First-principles data

InLiAs$_2$O$_7$ (C2, monoclinic)
functional: r2SCAN meta-GGA
theoretical density: 4.57 g/cm³
signed distance to the hull of all other phases (positive above): 5 meV per atom
atomisation energy per atom: 4.34 eV/atom

Sc$_2$Ba$_3$F$_{12}$ (P4/mbm, tetragonal)
functional: diffusion Monte Carlo on cohesion (with LDA's fixed nodes, against r2SCAN)
DMC correction to the cohesive energy: -0.03 eV/atom

RhSbAs (P21/c)
functional: r2SCAN meta-GGA
cell volume per atom: 19.7 Å3/atom

Ru$_3$Co (P$\bar{6}$m2, hexagonal)
functional: r2SCAN meta-GGA
G-modulus: 163 GPa
Young's modulus of elasticity: 411 GPa

fresnoite-type V$_3$Cs$_2$O$_8$
functional: r2SCAN meta-GGA
altermagnetic (AM) stabilisation energy ΔE = min(E$_{non}$-AM) − min(E$_{AM}$): -1.5 meV per magnetic atom

SnI$_2$Br$_2$(31$\bar{1}$) (C2/c, monoclinic)
functional: r2SCAN+rVV10
surface formation energy: 0.12 J m-2

FeTiAs (Pnma, orthorhombic)
functional: r2SCAN meta-GGA
magnetic moment per atom: 0.00 μ_B/atom

Co$_2$YB$_2$ (I4/mmm, tetragonal)
functional: r2SCAN meta-GGA
magnetic moment per atom: 0.00 μ_B/atom

Ge$_3$Te$_4$ (R$\bar{3}$m, rhombohedral)
functional: r2SCAN+rVV10
cell volume per atom: 27.2 Å3/atom

Sn$_4$Fe$_4$Zr$_3$ (Pnma, orthorhombic)
functional: r2SCAN meta-GGA
magnetic moment per atom: 0.00 μ_B/atom

In$_5$Mg$_3$ (I4/mmm, tetragonal)
functional: r2SCAN meta-GGA
G-modulus: 15 GPa
Young's modulus of elasticity: 42 GPa

Sr5Mn5O13 (P4/m)
functional: r2SCAN+U
site magnetic moment (max.): 3.20 Bohr magnetons
net magnetization: 0.00 T
magnetic energy difference ΔE = E$_{other}$ − E$_{FM}$ (lowest-energy other order): -24 meV per magnetic atom

Si$_2$Se (Imma, orthorhombic)
functional: r2SCAN meta-GGA
theoretical density: 2.98 g/cm³
signed distance to the hull of all other phases (positive above): 61 meV per atom

Ti$_9$O$_2$N$_4$(10$\bar{1}$2) (P$\bar{3}$c1, trigonal)
functional: r2SCAN meta-GGA
surface formation energy: 2.17 J m-2

Cu$_4$CsS$_3$(001) (P4/mmm, tetragonal)
functional: r2SCAN meta-GGA
surface formation energy: 0.33 J m-2

CaBaSi (Pnma, orthorhombic)
functional: r2SCAN+rVV10
ΔH$_f$: -0.55 eV/atom

wurtzite-derived ZnSiN$_2$
functional: HSE06 hybrid DFT
elastic modulus E at the HSE06 level: 320 GPa
shear modulus (HSE06): 128 GPa
bulk modulus: 214 GPa

VTiGeC (P$\bar{3}$m1, trigonal), double counting: fixed, bands: pbesol, kelvin: 600
functional: PBEsol+DMFT at 600 K with a fixed double counting, paramagnetic
PM-state E$_{gap}$ (DMFT): 0.0 eV
DFT+DMFT mass enhancement factor: 1.16
Sommerfeld parameter γ per f.u. in dynamical mean-field theory (DMFT): 3.9 mJ/(mol K²)
largest screened local moment along one axis from paramagnetic DMFT: 0.13 Bohr magnetons
largest equal-time local moment ⟨m_z²⟩^(1/2) from dynamical mean-field theory (DMFT): 1.80 Bohr magnetons

KF (Fm$\bar{3}$m, cubic)
functional: diffusion Monte Carlo on cohesion (with LDA's fixed nodes, against r2SCAN)
DMC correction to the cohesive energy: 0.01 eV/atom

hillite (Ca$_2$Zn(PO$_4$)$_2$·2H$_2$O)
functional: HSE06 hybrid DFT
calculated bandgap energy: 6.94 eV

Sc$_2$LiO$_3$ (Cmmm, orthorhombic)
functional: r2SCAN meta-GGA
magnetic moment per atom: 0.00 μ_B/atom

Al$_2$InN$_3$(010) (Cmc2$_1$, orthorhombic)
functional: r2SCAN meta-GGA
surface formation energy: 2.02 J m-2

ZrS (P4/nmm, tetragonal)
functional: r2SCAN meta-GGA
magnetic moment per atom: 0.00 μ_B/atom

Ti$_6$GeN(02$\bar{2}$1) (R$\bar{3}$m, rhombohedral)
functional: r2SCAN meta-GGA
surface formation energy: 2.24 J m-2

Al$_4$SrBaO$_8$ (P2$_1$, monoclinic)
functional: r2SCAN meta-GGA
ΔH$_f$: -3.32 eV/atom

cubic GaP
functional: diffusion Monte Carlo on cohesion (with LDA's fixed nodes)
atomisation energy per atom calculated with diffusion QMC: 3.67 eV/atom
lab value: cohesive energy = 3.56 eV per atom (bulk 3D crystal)

AgCdInPo3 (Cm)
functional: r2SCAN+rVV10
theoretical density: 7.19 g/cm³
atomisation energy per atom: 2.59 eV/atom
N(E$_F$): 0.01 per eV per atom

NaSi3BO8 (P-1)
functional: diffusion Monte Carlo on cohesion (with LDA's fixed nodes)
atomisation energy per atom calculated with diffusion QMC: 6.28 eV/atom

ZnMnGe (P4/nmm, tetragonal), double counting: fixed, kelvin: 600
functional: r2SCAN+DMFT at 600 K with a fixed double counting, paramagnetic
PM-state E$_{gap}$ (DMFT): 0.0 eV
largest equal-time local moment ⟨m_z²⟩^(1/2) from dynamical mean-field theory (DMFT): 2.83 Bohr magnetons

SnZnZr$_6$ (P$\bar{6}$m2, hexagonal)
functional: r2SCAN meta-GGA
G-modulus: 45 GPa
Young's modulus of elasticity: 117 GPa

rhombohedral FeBiO$_3$ (R3c, rhombohedral)
functional: HSE06 hybrid DFT
average altermagnetic spin splitting (HSE06): 0.051 eV

Fe$_{15}$Mn$_2$Sm$_2$ (R$\bar{3}$m, rhombohedral)
functional: PBEsol+DMFT at 600 K with a fixed double counting, paramagnetic
remark: 4f levels left out; 4f moments left out
PM-state E$_{gap}$ (DMFT): 0.0 eV
largest equal-time local moment ⟨m_z²⟩^(1/2) from dynamical mean-field theory (DMFT): 3.52 Bohr magnetons
largest screened local moment along one axis from paramagnetic DMFT: 3.28 Bohr magnetons